Relaxed structures from a DFT study of Cl at the coincidence interface of Mo(110) with β-Si3N4(0001)

They can include metastable forms and reference structures, such as a clean host or a free molecule. Learned potentials proposed many of the starting structures, and made any amorphous part.

A periodic cell (ClMo128), relaxed in r2SCAN:
129
Lattice="12.6031 0 0 0 12.6031 0 0 0 12.6031" pbc="T T T"
Mo 0.01 0.003 0.004
Mo 3.135 0.003 0.006
Mo 0.003 3.154 0.005
Mo 3.143 3.153 0.006
Mo 6.295 3.162 0.006
Mo 9.455 3.162 0.004
Mo 0.002 6.296 0.004
Mo 3.144 6.295 0.006
Mo 6.294 6.287 0.006
Mo 9.455 6.287 0.004
Mo 0.011 9.447 0.005
Mo 3.135 9.445 0.006
Mo 6.241 0.056 0.067
Mo 9.506 0.053 0.062
Mo 6.242 9.394 0.066
Mo 9.507 9.395 0.064
Mo 1.573 1.578 1.579
Mo 4.704 1.593 1.583
Mo 7.875 1.591 1.597
Mo 11.045 1.593 1.583
Mo 1.573 4.724 1.573
Mo 4.72 4.724 1.577
Mo 7.875 4.724 1.579
Mo 11.029 4.725 1.577
Mo 1.572 7.87 1.578
Mo 4.704 7.855 1.584
Mo 7.875 7.857 1.596
Mo 11.045 7.857 1.582
Mo 1.572 11.026 1.579
Mo 4.706 11.025 1.597
Mo 11.043 11.026 1.596
Mo 7.874 11.026 1.691
Mo 0.008 0.002 3.153
Mo 3.137 0.003 3.154
Mo 6.276 0.02 3.154
Mo 9.472 0.019 3.153
Mo 3.147 3.15 3.154
Mo 6.295 3.16 3.154
Mo 9.455 3.159 3.153
Mo 12.602 3.15 3.153
Mo 3.147 6.298 3.154
Mo 6.294 6.288 3.154
Mo 9.454 6.288 3.153
Mo 12.602 6.298 3.153
Mo 0.009 9.445 3.153
Mo 3.138 9.446 3.154
Mo 6.277 9.429 3.154
Mo 9.473 9.428 3.153
Mo 7.874 11.025 4.616
Mo 1.573 1.577 4.729
Mo 4.704 1.591 4.725
Mo 7.874 1.591 4.711
Mo 11.044 1.593 4.723
Mo 1.573 4.724 4.734
Mo 4.72 4.723 4.73
Mo 7.874 4.723 4.728
Mo 11.029 4.724 4.73
Mo 1.573 7.87 4.728
Mo 4.704 7.855 4.724
Mo 7.873 7.856 4.71
Mo 11.045 7.855 4.724
Mo 1.573 11.025 4.728
Mo 4.706 11.025 4.711
Mo 11.043 11.025 4.71
Mo 6.242 0.053 6.243
Mo 9.507 0.054 6.241
Mo 6.243 9.395 6.245
Mo 9.508 9.391 6.239
Mo 0.011 0.003 6.301
Mo 3.135 0.001 6.302
Mo 0.002 3.153 6.301
Mo 3.143 3.152 6.302
Mo 6.293 3.161 6.302
Mo 9.455 3.161 6.3
Mo 0.002 6.295 6.3
Mo 3.143 6.294 6.302
Mo 6.293 6.286 6.302
Mo 9.454 6.286 6.3
Mo 0.011 9.445 6.301
Mo 3.136 9.445 6.303
Mo 7.884 11.025 7.32
Mo 7.874 1.596 7.845
Mo 7.874 7.851 7.845
Mo 4.701 11.025 7.846
Mo 11.048 11.026 7.845
Mo 1.572 1.578 7.88
Mo 4.706 1.59 7.88
Mo 11.043 1.591 7.88
Mo 1.573 4.724 7.883
Mo 4.719 4.724 7.879
Mo 7.874 4.723 7.882
Mo 11.03 4.724 7.881
Mo 1.572 7.87 7.879
Mo 4.707 7.856 7.88
Mo 11.043 7.857 7.88
Mo 1.573 11.025 7.882
Mo 6.228 0.069 9.457
Mo 9.519 0.069 9.452
Mo -0.001 3.151 9.454
Mo 3.146 3.151 9.456
Mo 6.302 3.156 9.456
Mo 9.446 3.156 9.453
Mo 0 6.297 9.454
Mo 3.147 6.297 9.455
Mo 6.303 6.292 9.457
Mo 9.447 6.292 9.454
Mo 6.23 9.379 9.458
Mo 9.52 9.379 9.453
Mo 0.005 9.453 9.454
Mo 3.142 9.452 9.456
Cl 7.874 11.026 9.455
Mo 0.004 12.599 9.454
Mo 3.141 12.598 9.456
Mo 1.573 1.579 11.031
Mo 4.706 1.591 11.03
Mo 11.042 1.592 11.03
Mo 1.573 4.724 11.027
Mo 4.719 4.724 11.029
Mo 7.874 4.725 11.028
Mo 11.03 4.724 11.031
Mo 1.573 7.87 11.03
Mo 4.706 7.857 11.03
Mo 11.043 7.857 11.03
Mo 1.573 11.026 11.028
Mo 7.875 1.597 11.065
Mo 7.875 7.852 11.065
Mo 4.701 11.025 11.065
Mo 11.047 11.026 11.064
Mo 7.866 11.025 11.59

A periodic cell (ClMo90N64Si48), relaxed in r2SCAN with the first 43 atoms held:
203
Lattice="0 7.7175 0 -13.6428 0 0 -1.589 -1.1952 25.0863" pbc="T T T"
Mo -8.42 0.877 0.298
Mo -11.044 1.123 0.42
Mo -5.679 1.087 0.377
Mo -12.134 3.573 0.398
Mo -6.43 3.648 0.365
Mo -1.152 3.65 0.389
Mo -9.145 3.692 0.401
Mo -12.894 6.326 0.419
Mo -1.97 6.362 0.403
Mo -0.095 1.065 0.539
Mo -3.803 3.901 0.468
Mo -4.747 6.328 0.488
Mo -2.956 1.171 0.599
Mo -10.226 6.048 0.669
Mo -7.429 6.262 0.733
N -11.529 1.501 22.033
N -2.222 1.028 22.066
N -6.637 1.457 22.091
Si -14.833 2.458 22.116
N -9.056 4.964 22.099
N -4.761 5.199 22.065
N -13.46 5.405 22.12
Si -10.848 -0.092 22.189
Si -8.401 1.648 22.213
Si -4.013 3.615 22.18
N -2.261 3.849 22.215
Si -1.586 5.47 22.223
Si -7.99 6.339 22.232
N -9.079 0.025 22.329
N -4.514 -0.034 23.431
Si -12.052 2.371 23.426
N -13.751 2.521 23.428
Si -2.784 0.249 23.51
Si -5.623 1.343 23.496
Si -12.49 5.491 23.542
Si -5.175 6.053 23.508
N -11.491 -0.788 23.635
N -8.998 2.539 23.582
N -4.45 2.666 23.573
N -11.335 4.028 23.596
Si -9.538 4.213 23.588
N -6.906 6.341 23.62
N -2.11 6.243 23.74
Mo -10.167 2.34 2.573
Mo -7.422 2.383 2.598
Mo -0.183 4.957 2.598
Mo -11.996 7.499 2.639
Mo -6.511 -0.121 2.716
Mo -12.916 2.375 2.698
Mo -4.714 2.423 2.672
Mo -1.985 2.429 2.658
Mo -11.094 4.894 2.677
Mo -8.324 4.907 2.736
Mo -5.607 4.951 2.717
Mo -2.893 4.995 2.677
Mo -9.263 7.53 2.681
Mo -3.822 7.54 2.675
Mo -1.084 7.521 2.669
Mo -13.828 1.082 4.887
Mo -11.097 1.067 4.89
Mo -8.378 1.082 4.873
Mo -5.627 1.095 4.883
Mo -2.901 1.09 4.907
Mo -12.015 3.629 4.881
Mo -9.278 3.632 4.876
Mo -6.537 3.647 4.899
Mo -3.803 3.662 4.903
Mo -1.09 3.665 4.903
Mo -12.915 6.219 4.884
Mo -10.195 6.219 4.888
Mo -7.459 6.23 4.908
Mo -4.729 6.228 4.907
Mo -1.995 6.232 4.898
Mo -12.028 -0.227 7.111
Mo -9.292 -0.215 7.108
Mo -6.554 -0.207 7.122
Mo -3.817 -0.208 7.131
Mo -1.106 -0.214 7.133
Mo -12.929 2.339 7.12
Mo -10.199 2.344 7.096
Mo -7.459 2.365 7.098
Mo -4.727 2.367 7.115
Mo -2.011 2.358 7.138
Mo -13.837 4.911 7.123
Mo -11.113 4.91 7.107
Mo -8.382 4.922 7.094
Mo -5.632 4.942 7.125
Mo -2.913 4.943 7.141
Mo -5.673 1.034 9.296
Mo -11.133 1.061 9.35
Mo -8.374 1.07 9.311
Mo -9.276 3.623 9.304
Mo -6.578 3.666 9.288
Mo -12.949 6.178 9.3
Mo -10.184 6.16 9.307
Mo -7.473 6.202 9.322
Mo -2.953 1.045 9.387
Mo -13.881 1.068 9.403
Mo -11.994 3.592 9.351
Mo -1.107 3.603 9.383
Mo -3.845 3.651 9.368
Mo -4.792 6.219 9.396
Mo -2.057 6.196 9.38
Mo -12.011 -0.411 11.393
Mo -9.231 -0.196 11.401
Mo -4.814 2.424 11.396
Mo -13.645 4.855 11.427
Mo -7.46 2.413 11.474
Mo -11.061 4.868 11.517
Mo -2.974 4.971 11.53
Mo -1.242 -0.248 11.587
Mo -6.528 -0.086 11.614
Mo -10.234 2.296 11.58
Mo -8.381 4.828 11.567
Mo -5.736 5.06 11.631
Mo -3.888 -0.061 11.713
Mo -12.906 2.209 11.726
Mo -2.146 2.334 11.73
N -2.478 0.722 13.097
Cl -13.423 0.205 13.298
N -6.738 1.372 13.434
N -2.29 3.878 13.436
N -11.243 1.666 13.512
Si -4.079 3.56 13.5
N -8.996 4.993 13.546
N -4.699 5.197 13.491
Si -1.625 5.681 13.508
Si -10.836 -0.097 13.553
N -9.09 -0.002 13.649
Si -8.48 1.647 13.594
Si -14.184 3.328 13.59
Si -7.94 6.373 13.579
N -13.647 5.03 13.745
N -4.589 0.026 14.743
Si -2.838 0.248 14.781
Si -5.666 1.422 14.834
Si -11.913 2.386 14.942
N -11.304 4.011 14.886
Si -9.546 4.151 14.925
Si -5.233 6.112 14.876
N -8.854 2.543 15.026
N -13.689 2.56 15.045
N -4.553 2.782 14.969
Si -12.416 5.343 14.979
N -6.972 6.313 15.014
N -2.105 6.391 14.985
N -11.386 6.764 14.985
N -2.267 1.076 16.257
N -6.592 1.467 16.344
Si -1.182 2.473 16.346
N -2.239 3.889 16.307
Si -10.815 -0.134 16.416
N -9.056 0.047 16.404
N -11.519 1.481 16.384
Si -8.345 1.661 16.424
Si -4.01 3.681 16.366
N -9.071 4.955 16.405
N -4.754 5.282 16.35
N -13.411 5.394 16.42
Si -1.538 5.51 16.388
Si -8.004 6.347 16.425
N -4.539 0.03 17.736
Si -2.782 0.228 17.735
Si -5.589 1.447 17.774
Si -12.085 2.311 17.798
N -13.859 2.428 17.804
N -4.518 2.849 17.808
N -11.374 3.926 17.811
Si -9.603 4.106 17.827
Si -12.415 5.351 17.845
Si -5.257 6.133 17.791
N -2.039 6.349 17.824
N -8.836 2.515 17.857
N -7.019 6.318 17.861
N -11.345 6.752 17.854
N -2.272 1.043 19.2
N -11.582 1.466 19.231
N -6.582 1.478 19.225
Si -14.859 2.458 19.229
N -2.258 3.88 19.248
N -4.781 5.271 19.23
Si -10.825 -0.127 19.293
N -9.066 0.047 19.322
Si -8.346 1.657 19.291
Si -4.016 3.681 19.259
N -9.089 4.937 19.268
N -13.42 5.372 19.274
Si -1.55 5.494 19.279
Si -8.021 6.341 19.303
Si -2.794 0.197 20.644
Si -12.096 2.334 20.637
N -11.353 -0.953 20.74
N -4.555 0.009 20.676
Si -5.601 1.433 20.665
N -13.861 2.458 20.651
N -8.854 2.495 20.731
N -4.514 2.817 20.691
N -11.378 3.943 20.721
Si -9.6 4.097 20.705
Si -12.423 5.364 20.705
Si -5.272 6.111 20.673
N -7.029 6.321 20.74
N -2.068 6.312 20.732

A periodic cell (ClMo89N64Si48), relaxed in r2SCAN with the first 43 atoms held:
202
Lattice="0 7.7175 0 -13.6428 0 0 -1.589 -1.1952 25.0863" pbc="T T T"
Mo -8.42 0.877 0.298
Mo -11.044 1.123 0.42
Mo -5.679 1.087 0.377
Mo -12.134 3.573 0.398
Mo -6.43 3.648 0.365
Mo -1.152 3.65 0.389
Mo -9.145 3.692 0.401
Mo -12.894 6.326 0.419
Mo -1.97 6.362 0.403
Mo -0.095 1.065 0.539
Mo -3.803 3.901 0.468
Mo -4.747 6.328 0.488
Mo -2.956 1.171 0.599
Mo -10.226 6.048 0.669
Mo -7.429 6.262 0.733
N -11.529 1.501 22.033
N -2.222 1.028 22.066
N -6.637 1.457 22.091
Si -14.833 2.458 22.116
N -9.056 4.964 22.099
N -4.761 5.199 22.065
N -13.46 5.405 22.12
Si -10.848 -0.092 22.189
Si -8.401 1.648 22.213
Si -4.013 3.615 22.18
N -2.261 3.849 22.215
Si -1.586 5.47 22.223
Si -7.99 6.339 22.232
N -9.079 0.025 22.329
N -4.514 -0.034 23.431
Si -12.052 2.371 23.426
N -13.751 2.521 23.428
Si -2.784 0.249 23.51
Si -5.623 1.343 23.496
Si -12.49 5.491 23.542
Si -5.175 6.053 23.508
N -11.491 -0.788 23.635
N -8.998 2.539 23.582
N -4.45 2.666 23.573
N -11.335 4.028 23.596
Si -9.538 4.213 23.588
N -6.906 6.341 23.62
N -2.11 6.243 23.74
Mo -10.16 2.354 2.575
Mo -7.418 2.396 2.604
Mo -0.175 4.974 2.601
Mo -11.988 7.515 2.641
Mo -6.505 -0.109 2.716
Mo -12.909 2.39 2.699
Mo -4.708 2.436 2.673
Mo -1.979 2.446 2.655
Mo -11.086 4.906 2.683
Mo -8.316 4.921 2.743
Mo -5.6 4.963 2.723
Mo -2.888 5.008 2.676
Mo -9.255 7.543 2.681
Mo -1.077 7.535 2.673
Mo -3.816 7.552 2.678
Mo -13.818 1.115 4.881
Mo -11.078 1.095 4.898
Mo -8.361 1.109 4.879
Mo -5.614 1.117 4.885
Mo -2.893 1.117 4.905
Mo -11.998 3.661 4.891
Mo -9.264 3.657 4.887
Mo -6.52 3.669 4.904
Mo -3.792 3.69 4.907
Mo -1.077 3.696 4.904
Mo -12.9 6.247 4.882
Mo -10.181 6.246 4.893
Mo -7.445 6.254 4.919
Mo -4.717 6.253 4.913
Mo -1.983 6.26 4.906
Mo -12.014 -0.169 7.097
Mo -9.271 -0.196 7.123
Mo -6.529 -0.187 7.144
Mo -3.802 -0.175 7.133
Mo -1.088 -0.17 7.122
Mo -12.912 2.407 7.121
Mo -10.177 2.386 7.112
Mo -7.439 2.387 7.111
Mo -4.709 2.398 7.126
Mo -2 2.406 7.128
Mo -13.821 4.96 7.134
Mo -11.095 4.957 7.12
Mo -8.35 4.954 7.092
Mo -5.608 4.967 7.141
Mo -2.899 4.982 7.155
Mo -5.641 1.045 9.313
Mo -11.092 1.114 9.304
Mo -8.343 1.085 9.334
Mo -13.864 1.178 9.337
Mo -9.234 3.666 9.302
Mo -6.549 3.684 9.296
Mo -10.162 6.222 9.281
Mo -7.455 6.22 9.344
Mo -12.911 6.284 9.294
Mo -2.917 1.088 9.37
Mo -11.957 3.677 9.43
Mo -3.812 3.692 9.395
Mo -1.102 3.704 9.387
Mo -4.756 6.231 9.446
Mo -2.038 6.281 9.405
Mo -12.017 -0.16 11.369
Mo -9.242 -0.212 11.434
Mo -4.783 2.418 11.373
Mo -13.721 5.016 11.416
Mo -1.062 -0.179 11.54
Mo -7.426 2.399 11.485
Mo -6.512 -0.1 11.63
Mo -12.96 2.248 11.594
Mo -10.154 2.219 11.576
Mo -8.367 4.8 11.589
Mo -5.74 5.036 11.646
Mo -2.091 2.267 11.73
Mo -2.865 5.002 11.668
Mo -3.816 -0.073 11.779
Cl -11.431 4.305 11.852
N -2.357 0.677 13.133
N -6.791 1.33 13.449
N -11.518 1.454 13.403
N -2.37 3.641 13.364
Si -10.918 -0.231 13.549
Si -4.119 3.519 13.497
N -4.673 5.189 13.486
Si -1.348 6.093 13.465
Si -8.529 1.579 13.595
Si -14.314 3.346 13.599
N -8.927 4.917 13.568
Si -7.957 6.339 13.601
N -9.156 -0.065 13.671
N -13.659 4.992 13.764
N -4.578 0.025 14.703
Si -2.823 0.261 14.806
Si -5.698 1.4 14.835
Si -12.011 2.258 14.885
N -11.329 3.878 14.869
Si -9.569 4.08 14.915
Si -5.224 6.105 14.865
N -13.762 2.481 14.988
N -8.916 2.462 15.025
N -4.617 2.776 14.976
Si -12.426 5.227 14.995
N -6.964 6.31 15.021
N -2.026 6.439 14.997
N -11.446 6.67 14.992
N -2.311 1.09 16.283
N -6.62 1.43 16.348
Si -1.211 2.463 16.336
N -2.263 3.882 16.284
N -4.749 5.284 16.344
Si -10.85 -0.198 16.41
N -9.089 -0.013 16.406
N -11.577 1.404 16.353
Si -8.378 1.602 16.425
Si -4.032 3.671 16.356
N -9.087 4.901 16.391
N -13.42 5.304 16.434
Si -1.539 5.491 16.377
Si -8.018 6.3 16.421
N -4.555 0.019 17.734
Si -2.798 0.216 17.744
Si -5.607 1.436 17.773
Si -12.101 2.269 17.773
N -13.874 2.413 17.786
N -4.542 2.845 17.804
N -11.381 3.88 17.806
Si -9.614 4.067 17.823
Si -5.268 6.123 17.787
N -2.039 6.339 17.817
N -8.858 2.472 17.854
Si -12.426 5.3 17.854
N -7.032 6.285 17.856
N -11.36 6.705 17.862
N -2.281 1.034 19.203
N -11.598 1.438 19.218
N -6.592 1.465 19.228
Si -1.223 2.448 19.221
N -2.266 3.87 19.24
N -4.785 5.266 19.228
Si -10.836 -0.153 19.289
N -9.076 0.023 19.323
Si -8.357 1.633 19.294
Si -4.026 3.673 19.253
N -9.094 4.91 19.26
N -13.428 5.347 19.282
Si -1.557 5.484 19.276
Si -8.029 6.318 19.3
Si -2.797 0.192 20.647
Si -12.1 2.321 20.627
N -13.865 2.45 20.644
N -11.356 -0.964 20.745
N -4.558 0.005 20.677
Si -5.604 1.429 20.664
N -8.86 2.483 20.73
N -4.519 2.814 20.691
N -11.381 3.932 20.717
Si -9.603 4.087 20.706
Si -12.426 5.352 20.707
Si -5.276 6.106 20.671
N -7.033 6.312 20.736
N -2.071 6.307 20.73

A periodic cell (ClMo90N64Si48), relaxed in r2SCAN with the first 43 atoms held:
203
Lattice="0 7.7175 0 -13.6428 0 0 -1.589 -1.1952 25.0863" pbc="T T T"
Mo -8.42 0.877 0.298
Mo -11.044 1.123 0.42
Mo -5.679 1.087 0.377
Mo -12.134 3.573 0.398
Mo -6.43 3.648 0.365
Mo -1.152 3.65 0.389
Mo -9.145 3.692 0.401
Mo -12.894 6.326 0.419
Mo -1.97 6.362 0.403
Mo -0.095 1.065 0.539
Mo -3.803 3.901 0.468
Mo -4.747 6.328 0.488
Mo -2.956 1.171 0.599
Mo -10.226 6.048 0.669
Mo -7.429 6.262 0.733
N -11.529 1.501 22.033
N -2.222 1.028 22.066
N -6.637 1.457 22.091
Si -14.833 2.458 22.116
N -9.056 4.964 22.099
N -4.761 5.199 22.065
N -13.46 5.405 22.12
Si -10.848 -0.092 22.189
Si -8.401 1.648 22.213
Si -4.013 3.615 22.18
N -2.261 3.849 22.215
Si -1.586 5.47 22.223
Si -7.99 6.339 22.232
N -9.079 0.025 22.329
N -4.514 -0.034 23.431
Si -12.052 2.371 23.426
N -13.751 2.521 23.428
Si -2.784 0.249 23.51
Si -5.623 1.343 23.496
Si -12.49 5.491 23.542
Si -5.175 6.053 23.508
N -11.491 -0.788 23.635
N -8.998 2.539 23.582
N -4.45 2.666 23.573
N -11.335 4.028 23.596
Si -9.538 4.213 23.588
N -6.906 6.341 23.62
N -2.11 6.243 23.74
Mo -10.153 2.355 2.576
Mo -7.408 2.399 2.603
Mo -0.168 4.974 2.602
Mo -11.982 7.514 2.641
Mo -6.499 -0.107 2.719
Mo -12.899 2.391 2.698
Mo -4.702 2.438 2.672
Mo -1.971 2.444 2.657
Mo -11.077 4.908 2.683
Mo -8.31 4.922 2.743
Mo -5.594 4.966 2.725
Mo -2.881 5.01 2.675
Mo -9.247 7.546 2.683
Mo -1.07 7.536 2.669
Mo -3.809 7.555 2.679
Mo -13.8 1.114 4.886
Mo -11.063 1.102 4.898
Mo -8.351 1.112 4.883
Mo -5.604 1.119 4.893
Mo -2.876 1.118 4.904
Mo -11.986 3.664 4.888
Mo -9.247 3.665 4.889
Mo -6.512 3.676 4.912
Mo -3.776 3.691 4.907
Mo -1.06 3.699 4.9
Mo -10.167 6.249 4.898
Mo -12.885 6.25 4.885
Mo -7.429 6.255 4.921
Mo -4.702 6.255 4.912
Mo -1.968 6.264 4.906
Mo -11.981 -0.174 7.114
Mo -9.24 -0.171 7.115
Mo -6.513 -0.171 7.131
Mo -3.778 -0.168 7.138
Mo -1.058 -0.166 7.126
Mo -12.888 2.407 7.121
Mo -10.158 2.396 7.102
Mo -7.417 2.411 7.122
Mo -4.685 2.41 7.121
Mo -1.969 2.409 7.131
Mo -13.795 4.972 7.141
Mo -11.066 4.963 7.124
Mo -8.344 4.971 7.125
Mo -5.589 4.978 7.141
Mo -2.867 4.985 7.145
Mo -11.073 1.136 9.316
Mo -8.335 1.108 9.3
Mo -5.623 1.056 9.318
Mo -6.517 3.692 9.321
Mo -10.166 6.234 9.346
Mo -12.87 6.254 9.33
Mo -2.876 1.1 9.352
Mo -13.816 1.165 9.355
Mo -11.945 3.667 9.371
Mo -9.235 3.68 9.365
Mo -3.764 3.707 9.375
Mo -1.063 3.707 9.386
Mo -7.405 6.232 9.365
Mo -4.688 6.266 9.38
Mo -1.983 6.276 9.414
Mo -4.679 2.395 11.35
Mo -9.206 -0.13 11.386
Mo -1.03 -0.181 11.537
Mo -12.014 -0.144 11.463
Mo -7.383 2.33 11.534
Mo -8.35 4.908 11.53
Mo -13.58 4.972 11.486
Mo -6.464 -0.134 11.619
Mo -10.2 2.347 11.589
Mo -12.883 2.368 11.589
Mo -5.517 5.086 11.643
Mo -2.033 2.274 11.711
Mo -2.843 5.001 11.679
Mo -10.934 5.059 11.653
Mo -3.782 -0.061 11.756
N -2.344 0.659 13.132
N -11.579 1.415 13.346
Cl -6.929 3.931 13.257
N -2.302 3.618 13.352
N -6.83 1.158 13.481
Si -4.024 3.478 13.511
N -9.393 5.091 13.519
N -4.482 5.193 13.523
Si -1.324 6.107 13.473
Si -10.961 -0.325 13.581
Si -8.559 1.562 13.597
Si -14.258 3.342 13.59
Si -8.134 6.365 13.585
N -9.249 -0.021 13.664
N -13.651 5 13.792
N -4.584 -0.004 14.723
Si -2.826 0.246 14.808
Si -5.703 1.352 14.833
Si -5.226 6.08 14.837
Si -12.06 2.205 14.866
N -11.405 3.831 14.887
Si -9.679 4.084 14.904
N -13.794 2.445 14.985
N -8.932 2.489 15.006
N -4.606 2.736 14.967
Si -12.46 5.207 15.037
N -7.033 6.254 14.951
N -2.009 6.441 15.006
N -11.498 6.661 15.049
N -2.332 1.081 16.288
N -11.593 1.392 16.349
N -6.635 1.422 16.341
Si -1.236 2.454 16.334
N -2.289 3.875 16.281
N -4.796 5.262 16.333
Si -10.868 -0.203 16.433
N -9.105 -0.012 16.392
Si -8.394 1.61 16.412
Si -4.057 3.656 16.352
N -9.133 4.899 16.371
Si -1.561 5.482 16.386
Si -8.044 6.287 16.396
N -13.449 5.281 16.467
N -4.575 0.008 17.733
Si -2.817 0.208 17.748
Si -5.622 1.428 17.771
Si -12.118 2.265 17.768
N -13.89 2.406 17.782
N -8.867 2.472 17.846
N -4.558 2.836 17.804
N -11.395 3.875 17.809
Si -9.631 4.064 17.819
Si -5.291 6.111 17.777
N -7.055 6.275 17.833
N -2.062 6.33 17.824
Si -12.442 5.292 17.873
N -11.374 6.698 17.88
N -2.294 1.03 19.203
N -11.607 1.437 19.215
N -6.603 1.459 19.227
Si -1.234 2.443 19.221
N -2.278 3.864 19.239
N -4.801 5.26 19.22
Si -10.845 -0.153 19.296
N -9.086 0.023 19.317
Si -8.366 1.632 19.29
Si -4.038 3.668 19.25
N -9.103 4.908 19.253
N -13.44 5.344 19.295
Si -1.57 5.479 19.281
Si -8.041 6.316 19.291
Si -2.803 0.19 20.65
Si -12.104 2.321 20.626
N -13.87 2.448 20.642
N -11.36 -0.965 20.75
N -4.564 0.002 20.675
Si -5.609 1.426 20.663
N -8.864 2.482 20.728
N -4.525 2.812 20.691
N -11.384 3.931 20.717
Si -9.606 4.087 20.705
Si -12.429 5.351 20.712
Si -5.282 6.103 20.668
N -7.04 6.31 20.727
N -2.079 6.304 20.734
